DFT results

cubic Ta₆AlSb (Pm3̄); PBEsol; crystal density 14.57 g/cm³; formation energy ΔEcp relative to the most competing phases 46 meV atom⁻¹; N(EF) 1.42 per eV per atom
tetragonal NdFe₂Ge₂ (I4/mmm); r2SCAN; crystal density 7.59 g/cm³; formation energy ΔEcp relative to the most competing phases 6 meV atom⁻¹; N(EF) 0.42 per eV per atom
rhombohedral LaNiCl (R3̄m); r2SCAN+rVV10; crystal density 5.21 g/cm³; formation energy ΔEcp relative to the most competing phases 44 meV atom⁻¹; cohesive energy of the solid 4.86 eV atom⁻¹
rhombohedral Mn₃FeSi₄ (R3); r2SCAN; crystal density 5.96 g/cm³; formation energy ΔEcp relative to the most competing phases 21 meV atom⁻¹; cohesive energy of the solid 4.44 eV atom⁻¹; N(EF) 0.29 per eV per atom
tetragonal Ca₂Ni₆P₅ (I4/mmm); r2SCAN; crystal density 5.56 g/cm³; formation energy ΔEcp relative to the most competing phases 16 meV atom⁻¹; cohesive energy of the solid 4.59 eV atom⁻¹; N(EF) 0.53 per eV per atom
orthorhombic Ba₂MgTe₃ (Pnma); SCAN; crystal density 4.99 g/cm³
tetragonal Ba₂Ca₂Sb₂O (I4/mmm); r2SCAN+rVV10; crystal density 4.86 g/cm³; formation energy ΔEcp relative to the most competing phases -50 meV atom⁻¹; cohesive energy of the solid 4.39 eV atom⁻¹
triclinic LiMoS₂ (P1̄); r2SCAN+rVV10; crystal density 4.55 g/cm³; formation energy ΔEcp relative to the most competing phases 3 meV atom⁻¹; cohesive energy of the solid 4.60 eV atom⁻¹
orthorhombic PbGa₂O₄ (Ama2); r2SCAN; crystal density 6.43 g/cm³; formation energy ΔEcp relative to the most competing phases 1 meV atom⁻¹; cohesive energy of the solid 4.68 eV atom⁻¹
MgNiGe2O6 (C2/c); r2SCAN+U; crystal density 4.98 g/cm³; formation energy ΔEcp relative to the most competing phases 13 meV atom⁻¹
monoclinic NbV₃O₈ (Cm); r2SCAN; crystal density 4.28 g/cm³; cohesive energy of the solid 6.30 eV atom⁻¹
Ca3PN (Pm-3m); r2SCAN+rVV10; crystal density 2.67 g/cm³; formation energy ΔEcp relative to the most competing phases 26 meV atom⁻¹; cohesive energy of the solid 4.25 eV atom⁻¹
HfNbC2 (R-3m); r2SCAN; crystal density 10.38 g/cm³; formation energy ΔEcp relative to the most competing phases -6 meV atom⁻¹; cohesive energy of the solid 7.89 eV atom⁻¹; N(EF) 0.31 per eV per atom
orthorhombic Ca₃Co₂O₇ (Cmc2₁); r2SCAN; crystal density 4.49 g/cm³; formation energy ΔEcp relative to the most competing phases 45 meV atom⁻¹; cohesive energy of the solid 5.15 eV atom⁻¹
hexagonal YGaO₃ (P6₃cm); r2SCAN; crystal density 5.58 g/cm³; formation energy ΔEcp relative to the most competing phases 38 meV atom⁻¹; cohesive energy of the solid 6.09 eV atom⁻¹
orthorhombic Rb₂LiVS₄ (Fddd); r2SCAN; crystal density 2.63 g/cm³; formation energy ΔEcp relative to the most competing phases -20 meV atom⁻¹; cohesive energy of the solid 3.83 eV atom⁻¹